Computed values

the reaction Si2H6* + Cl* → SiH3SiH2* + HCl* on Si-terminated PtSi(011) (axes b < a < c) precovered with 6.3 Cl per nm² (simulation cell of 1.58 nm² in the surface plane) was studied in optB88-vdW//rev-vdW-DF2 (remark: not checked against measurements; the layer rearranges into a higher form than its reference, and a lower one may exist), where its ΔrE for separately adsorbed species equals 0.50 eV.

Within harmonic transition-state theory on r2SCAN+rVV10//rev-vdW-DF2, the reaction SiHOC(CF3)(CHC(CF3)(O))* → SiOC(CF3)(CHC(CF3)(O))* + H* on Rh(100) (remark: the same calculation in rev-vdW-DF2 missed its lab check on barriers; further bonds break past the saddle) is found to have a log10 of the forward rate coefficient in s⁻¹ at 200 °C of 6.8, a log10 of the forward rate coefficient in s⁻¹ at 300 °C of 7.9, a log10 of the forward rate coefficient in s⁻¹ at 400 °C of 8.7 and a log10 of the reverse rate constant in s⁻¹ at 300 °C, per site at unit coverages of 5.1.